Simulation summary

4-atom Ni cluster on α-SiO2(101) (cristobalite) with a surface F density of 4.9 nm⁻² (unreacted with the surface) was studied in PBEsol (remark: the same calculation in r2SCAN+rVV10 missed its lab check), where its energy of the heaped or upright form less the flat-lying form equals -0.87 eV.

A C atom (bonded to H, C and N) of intact adsorbed pyridine on clean C54-TiSi2(001) slab (coverage 0.64 per nm²) was studied in r2SCAN ΔSCF on r2SCAN+rVV10 geometries (remark: not checked against measurements; the thin slab distorts; the surface is metastable, as it has a lower form), where its core-level C 1s binding-energy shift (relative to C bonded to H, N and C in gaseous pyridine, after adding the adsorbate-free surface's work function) equals -2.75 eV, its initial-state part of the C 1s shift (relative to C bonded to H, N and C in gaseous pyridine, after adding the adsorbate-free surface's work function) equals 0.63 eV and its final-state (screening) part of the C 1s shift (relative to C bonded to H, N and C in gaseous pyridine, after adding the adsorbate-free surface's work function) equals -3.38 eV.

Hf on free-standing 1L h-BN with a V_B whose 3 under-coordinated rim atoms are replaced by O was studied in rev-vdW-DF2 on r2SCAN+rVV10 geometries (remark: the same calculation in r2SCAN+rVV10 missed its lab check), where its binding strength at the deepest site, measured from the isolated atom (positive if bound) equals 1.99 eV, its transition-state energy for penetration relative to the free atom equals 0.11 eV, its energy change from an adatom on the pristine sheet to the most stable site equals -1.22 eV and its energy of the penetration transition state referenced to the adatom on the pristine sheet equals 0.88 eV.

the Σ29 (423)[11-2] symmetric tilt grain boundary in bcc Nb was studied in LAK + Landauer transport (remark: the same calculation in r2SCAN missed its lab check), where its resistance–area product (RA) equals 0.587 fΩ m², its average electron reflection coefficient equals 52.0 % and its G/A (Landauer) equals 0.8859 ×10¹⁵ S/m².